Simulation summary

Compound	Space group	Case	Functional	Remark	Result
m-HfO2(010) with TiN(001) top and bottom electrodes	-	Mg on Hf's site (3.2 Å into the monoclinic HfO2(010) from the electrode's outer plane; nearest its centre are Mg at 0.0 Å, O at 1.9 Å and O at 2.0 Å) in a stack	PBEsol on r2SCAN geometries	atoms' shifts narrowly missed their lab check; one small model of the interface; the stack has a lower, rebuilt form	defect-induced initial-state ΔEB(O 1s) for one atom at a distance of 1.9 Å from the defect center -0.68 eV; defect-induced O 1s core-level binding energy shift (initial-state approximation, single atom at 2.0 Å from the defect centre, lower-valued of 2 groups there) -0.42 eV; defect-induced O 1s BE shift without final-state effects (one atom 2.0 Å from the defect center, higher signed value of the 2 site types there) -0.21 eV; defect-induced initial-state ΔEB(O 1s) for one atom at a distance of 2.1 Å from the defect center -0.43 eV; defect-induced initial-state ΔEB(O 1s) for one atom at a distance of 2.4 Å from the defect center -0.14 eV; defect-induced initial-state ΔEB(O 1s) for one atom at a distance of 2.6 Å from the defect center -0.52 eV
O-vacancy defect near the interface of an amorphous La2O3 film on amorphous SiO2	-	2-coordinated site (all Si) in amorphous SiO2, 6.0 Å away from interface 1	HSE06 hybrid DFT	one site in one model; one charge is only metastable; this method missed its lab check; includes rebonding	optical (vertical) transition level ε_opt(+1→0) with respect to the valence band maximum of amorphous La2O3 3.66 eV; relaxation energy after the vertical transition from charge +1 to 0 3.72 eV; ΔQ (+1/0) 10.2 amu^½ Å
Pt_3 cluster on the clean RuO2(110) surface	-	energetically preferred flat adsorption geometry	DFT (PBEsol)	the slab's magnetism may be an artefact	shortest intracluster Pt–Pt distance 2.48 Å; min. distance to a surface oxygen atom 1.98 Å; cluster charge by Bader (QTAIM) partitioning 0.47 e; net Hirshfeld spin moment of the cluster 0.4 Bohr magnetons; E_adh (vs. isolated cluster at its as-adsorbed geometry, positive if bound) 5.86 eV
indium gallium zinc oxide	P2/m, #10	complex of aluminum incorporated on the gallium sublattice and a gallium vacancy, Ga and Zn ordered in rows, charge -3, C1 symmetry, local vibrational mode: the 2nd highest of 2 found about its light atoms, mostly of atoms other than the defect's Al	r2SCAN meta-GGA	may lie within the host's longitudinal optical band	mode kinetic energy fraction on O at 2.10 Å from the defect's Al 0.22; fractional contribution of a nearby oxygen atom to the kinetic energy of the mode (greater of 2 such contributions) 0.16; fraction of the mode's kinetic energy on a nearby O atom (smaller contribution of 2 such atoms) 0.09; mode kinetic energy fraction on O at 1.81 Å from the defect's Al 0.06; KE(defect Al)/KE(mode) 0.04; mode kinetic energy fraction on O at 1.75 Å from the defect's Al 0.02
cleavage of the Ge–Ge bond in Ge(GeH3)(OH)F-GeH3 (Ge cluster model) by HF in aqueous solution	-	3 additional explicit water molecules, 1 M etchant, associative mechanism	B3LYP-D4/C-PCM	this method missed its lab check; ωB97M-V's barriers for Ge and SiGe are far above those from measured etch rates	Gibbs free energy increase at 25 °C between the two points that define the ωB97M-V barrier 152.1 kJ/mol
RuF/RuAl(110) with mixed Al/Ru termination	-	-	rev-vdW-DF2	-	nearest-neighbour distance from adsorbate Ru to surface Ru 2.33 Å; d(Ru_ads–Al_surf), shortest 2.65 Å; Ru–F bond length in the adsorbate 1.88 Å
ZrO2 with an amorphous structure	-	reaction Zr-O + H2S → Zr-SH + H-O of one molecule with one Zr-O bond, site: one bond selected for low TS energy, length: 2.23 Å, attacked Zr neighbours: 6 O, leaving O neighbours: 4 Zr, angles to the bond at O: 96°, 100°, 121°	transition-state theory on r2SCAN+rVV10	not checked against measurements; a learned potential made the glass; other bonds change too; the search is unsure in glasses with a metal; the attacked bond doesn't fully break; no tunnelling or back reaction	common logarithm of the rate per bond in s⁻¹ at sorption equilibrium with 1 bar of gas at 400 °C -3.5; common logarithm of the rate per bond in s⁻¹ at sorption equilibrium with 1 bar of gas at 900 °C 0.0
layered hexagonal GaN doped with 33.3 cat% Lu, held flat	-	epitaxially strained to the (0001) plane of the wurtzite phase at -2% biaxial strain, single Ga32Lu16N48 SQS	r2SCAN+rVV10	not checked against measurements	total energy relative to the wurtzite-structure film 445.9 meV per formula unit
HfZrO4	Pc	Mg on Hf's site next to N on O's site, polar orthorhombic phase, Hf and Zr in alternate (001) planes, charge +2, spin 1/2, on the O site with 2 Hf and 1 Zr at a mean 2.11 Å, about C1 symmetry, nucleus: O with 2 Hf at 2.10 to 2.36 Å and 2 Zr at 2.22 Å, 3.64 Å from the atom with the most spin	r2SCAN on HSE06 geometries	in a test radical the isotropic part was over 25% off the all-electron value	isotropic ¹⁷O hyperfine constant A_iso -3.32 MHz; A_dip(¹⁷O) (A∥ = A_iso + 2A_dip) -1.45 MHz
amorphous In-Ga oxide (In:Ga = 1:1)	-	O atom (bonded to 4 In; 2.94 Å from the defect) at an O vacancy holding one H (charge -1; as H on metal; the missing O was bonded to 2 In and 1 Ga; nearest metals Ga at 1.9 Å, In at 2.3 Å, In at 2.5 Å, In at 3.6 Å and Ga at 3.7 Å)	LAK on r2SCAN geometries	such values missed their lab check; a learned potential made the glass; it may ionize in a larger cell; metals trap two of the electrons, and in HSE06 such forms are almost never as stable as charge +1; the sign means little, as η is near 1	¹⁷O C_Q -1.62 MHz
isolated Bi adatom at the A step of stepped Zn(0001) (square microfacet)	-	-	transition-state theory on RPBE with r2SCAN+rVV10's prefactor	the same calculation in r2SCAN+rVV10 missed its lab check on barriers; only a scale, as the barrier is under 3 kT	terrace hopping rate per path at 100 °C 8.8e+10 s⁻¹; terrace hopping rate per path at 250 °C 1.9e+11 s⁻¹; terrace hopping rate per path at 400 °C 3e+11 s⁻¹
surface reaction Rh(acac)2(ads) + O(ads) → Rh(CH3C(O)CHC(CH2)O)(acac)(ads) + OH(ads) on Rh(100)	-	acac: acetylacetonate	harmonic transition-state theory on optB88-vdW//rev-vdW-DF2	the same calculation in rev-vdW-DF2 missed its lab check on barriers	log₁₀(k1/s⁻¹), forward step, per site with θ = 1 for each adsorbed reactant, T = 200 °C 5.0; log₁₀(k1/s⁻¹), forward step, per site with θ = 1 for each adsorbed reactant, T = 300 °C 6.2; log₁₀(k1/s⁻¹), forward step, per site with θ = 1 for each adsorbed reactant, T = 400 °C 7.1; log₁₀(k_−1/s⁻¹), reverse step, per site with θ = 1 for each reacting adsorbate, T = 300 °C 3.4
amorphous gallium-zinc oxide (1:1 Ga:Zn)	-	O atom (bonded to 1 Ga and 2 Zn; 3.40 Å from the defect) at an O vacancy (charge 0; the missing O was bonded to 2 Ga and 1 Zn; nearest metals Ga at 1.5 Å, Ga at 1.6 Å, Zn at 2.3 Å, Zn at 3.3 Å and Ga at 3.6 Å)	LAK on r2SCAN geometries	such values missed their lab check; a learned potential made the glass; the sign means little, as η is near 1	¹⁷O C_Q 4.04 MHz
Zr at the (11-22)[1-100] symmetric tilt grain boundary in hcp Ru	-	one solute atom per 0.95 nm²	DFT (PBEsol)	only its sign in r2SCAN was checked against measurements	Rice-Wang embrittlement energy per solute atom, signed negative for embrittlers and positive for cohesion enhancers, solute at its lowest-energy site on either fracture surface -1.10 eV
germanium	-	substitutional gold, at the measured lattice, charge 0, spin 1/2, about Cs symmetry, nucleus: Ge with 4 Ge at 2.45 Å, 4.0 Å from the atom with the most spin, mean of 2 alike	r2SCAN on HSE06 geometries	sensitive to the k-mesh; rough, as it's sensitive to the k-mesh; the isotropic part lacks core polarization	⁷³Ge isotropic HF parameter a -7.97 MHz; ⁷³Ge axial hyperfine parameter b (defined by A∥ = a + 2b) -2.18 MHz
ordered Mg0.5Zn0.5Se	P-4m2, #115	arsenic incorporated on the zinc sublattice, chemically ordered alloy	DD-RSH-CAM	-	r_min(As–Se), charge state q = +3 2.34 Å; As dopant offset from the lattice site at q = +3 0.01 Å; r_min(As–Se), charge state q = +2 2.47 Å; As dopant offset from the lattice site at q = +2 0.01 Å; r_min(As–Se), charge state q = +1 2.56 Å; As dopant offset from the lattice site at q = +1 0.02 Å
anatase TiO2 with 1 B for Ti and 1 Ta for Ti in 16 formula units	-	lowest arrangement found, stress-free, space group P1, the ideal anatase cell's axes a ≤ b, single domain at 0 K and fixed strain	r2SCAN+rVV10 with PBEsol's Born charges and ε∞	this method missed its lab check; the cell is polar, so this may be a frozen ferroelectric's response	b-axis large-signal dielectric constant κ for a ±1 MV/cm field swing 51.3; b-axis induced polarization at E = 1 MV/cm (stiffer bias polarity) 4.43 μC/cm2; dielectric energy density at 1 MV/cm applied in the less easily polarised sense of the b axis 2.20 J/cm³; induced dipole moment per unit volume at 1 MV/cm along the dielectrically softer sense of b 4.47 μC/cm2; stored energy density U under an electric field of 1 MV/cm in the more polarizable sense along b 2.23 J/cm³
Sr/Ta co-substituted Pca2₁ ZrO2 (Sr on 3.12% of cation sites, Ta on 6.25% of cation sites)	-	stress-free, one Zr29Ta2SrO64 SQS, most favourable unconstrained ferroelectric reversal path identified in a cell of 32 f.u.	r2SCAN meta-GGA	not checked against measurements	energy barrier for polarization reversal 30.1 meV per formula unit
tetragonal (P42/nmc) ZrO2 with Ba on 3.12% of the cation sites and Mo on 3.12% of the cation sites	-	stress-free, one quasi-random Zr30BaMoO64 cell	r2SCAN+rVV10	-	mean Z* of Ba 2.86 e; mean Z* of Zr 5.45 e; mean Z* of Mo 5.65 e; mean Z* of O -2.69 e
interfacial Pt in the Cu(111)/N-TaN(0001) coincidence interface (N-terminated TaN, WC structure type)	-	Γ = 1/0.66 atoms/nm², 4:3 interface supercell, twisted by 30°, TaN lattice strained -0.6% and -0.6%	DFT (PBEsol)	not checked against measurements; an idealized interface, with no sites tried inside the TaN	energy change on moving the solute from a substitutional site in bulk Cu to the most stable segregation site -0.02 eV
the aqueous cleavage of the Sn-O bond of Sn(OH)3-OSn(OH)3 (a cluster model of SnO2) by H3PO4	-	no further explicit waters, etchant at 1 mol/L, an alternative to the lowest path found, a path on which the metal first binds the new group	r2SCAN-D4/SMD//B3LYP-D4	this method missed its lab check; the metal has fewer neighbors than in many solids, so may react far more easily than its film; the metal may hold too few waters; ωB97M-V's barriers on metals are below measured ones; forms with a further bridge, which can be much lower, were left out	activation free energy at 25 °C (largest rise from the reactants or any earlier minimum) 43.9 kJ/mol
hydrogenated amorphous silicon, with 10% H (modelled as H12Si108)	-	reaction Si-H + HCl → Si-Cl + H2 of one molecule with one Si-H bond, at one 1.5 Å bond picked as typical, with the attacked Si bonded to H at 1.50, Si at 2.33, Si at 2.35 and Si at 2.48 Å, and the leaving H to 1 Si	PBE0-D3(BJ) on r2SCAN+rVV10 geometries	a learned potential made the glass	calculated HOMO–LUMO gap at Γ of the initial molecule-free cell 2.23 eV; calculated zone-centre energy gap of the cell before the neighbouring molecule reacts 2.24 eV; calculated Γ-point band gap of the cell at the transition state 2.22 eV; calculated zone-centre energy gap of the cell at the product geometry 2.21 eV
zinc-blende GaP	F-43m	interstitial K	r2SCAN meta-GGA	-	r_min(K–Ga), charge state q = +1 2.60 Å
amorphous In-Ga-Zn oxide (In:Ga:Zn = 2:1:3)	-	O atom (bonded to 1 Ga and 2 Zn; 2.94 Å from the defect) at interstitial H (charge -1; as H on metal; nearest metals Ga at 1.6 Å, Zn at 1.9 Å, Zn at 3.1 Å, In at 3.2 Å and In at 3.3 Å)	HSE06 on r2SCAN geometries	such values missed their lab check; a learned potential made the glass; usually not the lowest form at this charge; includes a lasting rearrangement of the glass	¹⁷O C_Q 3.76 MHz
hydroxylated anatase TiO2(001), with 4.7 terminal OH per nm²	-	C atom (bonded to 2 H, C and Si) of intact adsorbed Si(nPr)(OMe)3, coverage 0.78 per nm²	HSE06 ΔSCF on r2SCAN+rVV10 geometries	its lab check passed, but had no case like this; the real surface's full reconstruction is left out	BE(C 1s) relative to E_vac of the surface prior to adsorption (single-line experimental calibration) 289.56 eV
reactant complex (RC) for GaF3 + (CH3)2NNH2 → Ga(CH3N(CH3)NH)F2 + HF (protolysis, gas phase)	-	S = 0	ωB97X-D3(BJ)	-	entropy with respect to the infinitely separated reactants (298 K, 1 bar) -169.2 J/(mol K); sum of Hirshfeld charges on the atoms of the first reactant -0.39 e
indium monophosphide	-	complex of nitrogen incorporated on the phosphorus sublattice and oxygen incorporated on the phosphorus sublattice, charge +1, Cs symmetry, local vibrational mode: the 2nd highest of 6	RPBE at r2SCAN's lattice	the structure may be metastable in r2SCAN	harmonic wavenumber for a supercell of 64 lattice sites with single-k-point sampling 421 cm⁻¹
corundum (aluminum(III) oxide)	-	complex of fluorine incorporated on the oxygen sublattice and germanium incorporated on the aluminum sublattice, charge -1, spin 1/2, about C1 symmetry, nucleus: O with 3 Al at 1.79 to 1.88 Å, 2.65 Å from the atom with the most spin	r2SCAN on HSE06 geometries	this charge is never the stable one; in a test radical the isotropic part was over 25% off the all-electron value	isotropic ¹⁷O hyperfine constant A_iso -40.4 MHz; A_dip(¹⁷O) (A∥ = A_iso + 2A_dip) -5.21 MHz
amorphous indium-zinc oxide (1:2 In:Zn)	-	Zn atom (bonded to 4 O and 1 H; to 4 O without the defect; 1.69 Å from the defect) at interstitial H (charge -1; as H on metal; nearest metals Zn at 1.6 Å, Zn at 1.7 Å, Zn at 3.2 Å, Zn at 3.2 Å and Zn at 3.2 Å)	r2SCAN meta-GGA	not checked against measurements; a learned potential made the glass; usually not the lowest form at this charge; without the cell's charged background, about 0.2 eV higher per unit of positive charge; with the core hole its sign may differ	Zn 1s BE shift (initial state only) vs. mean Zn BE of the defect-free film 0.17 eV; Zn 1s binding energy shift in the initial-state approximation, relative to the same atom without the defect 0.00 eV
surface reaction Ir(CH2CHCHCH2)* + O* ⟶ Ir(CH2CHCHCH)* + OH* on the Ir(100) slab	-	-	harmonic transition-state theory on optB88-vdW//rev-vdW-DF2	the same calculation in rev-vdW-DF2 missed its lab check on barriers	log₁₀(k1/s⁻¹), forward step, per site with θ = 1 for each adsorbed reactant, T = 200 °C 2.1; log₁₀(k1/s⁻¹), forward step, per site with θ = 1 for each adsorbed reactant, T = 300 °C 4.0; log₁₀(k1/s⁻¹), forward step, per site with θ = 1 for each adsorbed reactant, T = 400 °C 5.3; log₁₀(k_−1/s⁻¹), reverse step, per site with θ = 1 for each reacting adsorbate, T = 300 °C 3.3
gas-phase reaction Mo((CH3)3CN)2(N(CH3)2)2 + SiH3OH → Mo((CH3)3CNH)((CH3)3CN)(N(CH3)2)2(OSiH3)	-	second reactant: a molecular model of a lone silanol, in its smallest model; surface modeled: silica	PW6B95-D3(BJ)//ωB97X-D3(BJ)	not checked against measurements	molar reaction enthalpy ΔrH at T = 298 K -53.4 kJ/mol
4H-SiC	P63mc	Ga on Si's site next to interstitial H, on the quasi-cubic site of Si, net spin 1 μB at charge -1 and 0 μB at charge -2	r2SCAN + one-dimensional multiphonon theory with HSE06 coupling	one charge is never the lowest (negative U); the pair isn't bound at some charges; from an extrapolated curve; other routes probably dominate; such values missed their lab check badly, and real capture can be far faster	hole capture cross section by direct multiphonon emission at 300 K for the defect in charge state -2 3.4e-16 cm²